Computed values

formula & system & method & remark & result \\
\hline
O at an interstitial site in amorphous In-Zn oxide (In:Zn = 2:1 at. ratio) & averaged over sites & HISS + transition-state theory with r2SCAN prefactors & a learned potential made the glass; not checked against measurements; it may sooner change its charge at most sites; a lower hop is often missed & log10 of the per-second rate at which the O–O bond moves to another pair of O by its lowest-barrier path, charge state 0, at 100 °C -10.7; log10 of the per-second rate at which the O–O bond moves to another pair of O by its lowest-barrier path, charge state 0, at 250 °C -3.8; log10 of the per-second rate at which the O–O bond moves to another pair of O by its lowest-barrier path, charge state 0, at 400 °C 0.1 \\
H at an interstitial site in amorphous In-Al oxide (In:Al = 2:1 at. ratio) & averaged over sites & HSE06 (relaxed in HSE06) + transition-state theory with r2SCAN prefactors & a learned potential made the glass; not checked against measurements & log10(k/s⁻¹) for the lowest-barrier proton transfer between O atoms at 100 °C, q = +1 4.3; log10(k/s⁻¹) for the lowest-barrier proton transfer between O atoms at 250 °C, q = +1 6.6; log10(k/s⁻¹) for the lowest-barrier proton transfer between O atoms at 400 °C, q = +1 8.0 \\
interstitial O in loosely packed, low-density amorphous InGaZnO$_4$ (5.24 g/cm³) & averaged over sites & r2SCAN + transition-state theory & a learned potential made the glass; not checked against measurements; it may sooner change its charge at some sites; a lower hop is often missed & log10 Γ for the lowest-barrier hop of the extra oxide ion, Γ in s⁻¹, q = -2, 100 °C 1.2; log10 Γ for the lowest-barrier hop of the extra oxide ion, Γ in s⁻¹, q = -2, 250 °C 4.5; log10 Γ for the lowest-barrier hop of the extra oxide ion, Γ in s⁻¹, q = -2, 400 °C 6.3 \\
Cl at an interstitial site in amorphous In-Ga-Zn oxide (In:Ga:Zn = 1:2:1 at. ratio) & averaged over sites & r2SCAN + transition-state theory & a learned potential made the glass; not checked against measurements; a lower hop is often missed; one hop doesn't show how mobile it is & log10 of the Cl hopping rate in s⁻¹ over the lowest barrier, charge state -1, at 100 °C -4.7; log10 of the Cl hopping rate in s⁻¹ over the lowest barrier, charge state -1, at 250 °C 0.3; log10 of the Cl hopping rate in s⁻¹ over the lowest barrier, charge state -1, at 400 °C 3.1 \\
Cl at an interstitial site in amorphous Ga-Zn oxide (Ga:Zn = 2:1 at. ratio) & averaged over sites & HSE06 (relaxed in HSE06) + transition-state theory with r2SCAN prefactors & a learned potential made the glass; not checked against measurements; a lower hop is often missed; one hop doesn't show how mobile it is & log10 of the Cl hopping rate in s⁻¹ over the lowest barrier, charge state -1, at 100 °C -5.0; log10 of the Cl hopping rate in s⁻¹ over the lowest barrier, charge state -1, at 250 °C 0.0; log10 of the Cl hopping rate in s⁻¹ over the lowest barrier, charge state -1, at 400 °C 2.8 \\
missing oxygen atom in amorphous Ga-Zn oxide with an Ga-to-Zn atomic ratio of 1:2 & averaged over sites & DD-PBE0 + transition-state theory with r2SCAN prefactors & a learned potential made the glass; not checked against measurements & log10(rate/s⁻¹) at T = 100 °C, vacancy migration by the lowest-barrier single hop, charge +2 2.2; log10(rate/s⁻¹) at T = 250 °C, vacancy migration by the lowest-barrier single hop, charge +2 5.3; log10(rate/s⁻¹) at T = 400 °C, vacancy migration by the lowest-barrier single hop, charge +2 7.0 \\
H_O (one H on an O site) in amorphous In-Sn-Zn oxide with In:Sn:Zn = 4:1:1 & averaged over sites & HSE06 (relaxed in HSE06) + transition-state theory with r2SCAN prefactors & a learned potential made the glass; not checked against measurements; in r2SCAN it would probably ionise first at some sites & log10 hopping rate [s⁻¹], easiest (lowest-E$_a$) H hop among metals, charge +1, 100 °C -6.9; log10 hopping rate [s⁻¹], easiest (lowest-E$_a$) H hop among metals, charge +1, 250 °C -1.2; log10 hopping rate [s⁻¹], easiest (lowest-E$_a$) H hop among metals, charge +1, 400 °C 2.0 \\
H_O (one H on an O site) in amorphous In-Al-Zn oxide with In:Al:Zn = 3:1:2 & averaged over sites & HISS + transition-state theory with r2SCAN prefactors & a learned potential made the glass; not checked against measurements; in r2SCAN it would probably ionise first at some sites & log10 hopping rate [s⁻¹], easiest (lowest-E$_a$) H hop among metals, charge +1, 100 °C -6.0; log10 hopping rate [s⁻¹], easiest (lowest-E$_a$) H hop among metals, charge +1, 250 °C -0.4; log10 hopping rate [s⁻¹], easiest (lowest-E$_a$) H hop among metals, charge +1, 400 °C 2.6 \\
interstitial O$_2$ molecule in a-GaZnO with Ga:Zn = 1:5 & void-adjacent site average & HSE06 + transition-state theory with r2SCAN prefactors & a learned potential made the glass; not checked against measurements; it may sooner change its charge at most sites; a lower hop is often missed; one hop doesn't show how mobile it is & log10 of the lowest-barrier hop rate per second for O$_2$ migration, charge 0, at 100 °C -10.5; log10 of the lowest-barrier hop rate per second for O$_2$ migration, charge 0, at 250 °C -3.9; log10 of the lowest-barrier hop rate per second for O$_2$ migration, charge 0, at 400 °C -0.2 \\
missing oxygen atom in amorphous In-Ta oxide with an In-to-Ta atomic ratio of 5:1 & averaged over sites & HSE06 + transition-state theory with r2SCAN prefactors & a learned potential made the glass; not checked against measurements; leaves out hops that are too fast for the theory, which lowers the mean & log10(rate/s⁻¹) at T = 100 °C, vacancy migration by the lowest-barrier single hop, charge +2 3.7; log10(rate/s⁻¹) at T = 250 °C, vacancy migration by the lowest-barrier single hop, charge +2 6.4; log10(rate/s⁻¹) at T = 400 °C, vacancy migration by the lowest-barrier single hop, charge +2 7.3 \\
O at an interstitial site in amorphous In-Zn oxide (In:Zn = 5:1 at. ratio) & averaged over sites & DD-PBE0 + transition-state theory with r2SCAN prefactors & a learned potential made the glass; not checked against measurements; it may sooner change its charge at most sites; a lower hop is often missed & log10 Γ for the lowest-barrier hop of the extra oxide ion, Γ in s⁻¹, q = -2, 100 °C 1.4; log10 Γ for the lowest-barrier hop of the extra oxide ion, Γ in s⁻¹, q = -2, 250 °C 4.7; log10 Γ for the lowest-barrier hop of the extra oxide ion, Γ in s⁻¹, q = -2, 400 °C 6.6 \\
H_O (one H on an O site) in amorphous In-Ga-Zn oxide with In:Ga:Zn = 3:2:1 & averaged over sites & DD-PBE0 + transition-state theory with r2SCAN prefactors & a learned potential made the glass; not checked against measurements; in r2SCAN it would probably ionise first at some sites & log10 hopping rate [s⁻¹], easiest (lowest-E$_a$) H hop among metals, charge +1, 100 °C -7.6; log10 hopping rate [s⁻¹], easiest (lowest-E$_a$) H hop among metals, charge +1, 250 °C -1.6 \\
(N$_2$)_i in amorphous In–Ga–Zn–O (In:Ga:Zn = 5:1:6) & void-adjacent site average & r2SCAN + transition-state theory & a learned potential made the glass; not checked against measurements; a lower hop is often missed; one hop doesn't show how mobile it is & log10 of the lowest-barrier hop rate per second for N$_2$ migration, charge 0, at 100 °C -10.0; log10 of the lowest-barrier hop rate per second for N$_2$ migration, charge 0, at 250 °C -3.4; log10 of the lowest-barrier hop rate per second for N$_2$ migration, charge 0, at 400 °C 0.2 \\
missing oxygen atom in amorphous In-Ge oxide with an In-to-Ge atomic ratio of 5:1 & averaged over sites & HSE06 + transition-state theory with r2SCAN prefactors & a learned potential made the glass; not checked against measurements; leaves out hops that are too fast for the theory, which lowers the mean & log10(rate/s⁻¹) at T = 100 °C, vacancy migration by the lowest-barrier single hop, charge +2 4.1; log10(rate/s⁻¹) at T = 250 °C, vacancy migration by the lowest-barrier single hop, charge +2 6.6; log10(rate/s⁻¹) at T = 400 °C, vacancy migration by the lowest-barrier single hop, charge +2 8.0 \\
missing oxygen atom in amorphous In-Ga-Zn oxide with In, Ga and Zn in the atomic ratio 2:3:1 & averaged over sites & HSE06 (relaxed in HSE06) + transition-state theory with r2SCAN prefactors & a learned potential made the glass; not checked against measurements; leaves out hops that are too fast for the theory, which lowers the mean & log10(rate/s⁻¹) at T = 400 °C, vacancy migration by the lowest-barrier single hop, charge +2 7.8 \\
interstitial H in amorphous In-Si-Zn oxide (In:Si:Zn = 3:1:2) & mean over sites & HSE06 + transition-state theory with r2SCAN prefactors & a learned potential made the glass; not checked against measurements; in r2SCAN it would probably ionise first at some sites; a larger cell would probably lower r2SCAN's barrier at some sites & log10 of the hop rate (s⁻¹) for the lowest-barrier jump of metal-bound H to form a hydroxyl, charge state -1, 100 °C 0.4; log10 of the hop rate (s⁻¹) for the lowest-barrier jump of metal-bound H to form a hydroxyl, charge state -1, 250 °C 4.0; log10 of the hop rate (s⁻¹) for the lowest-barrier jump of metal-bound H to form a hydroxyl, charge state -1, 400 °C 6.1 \\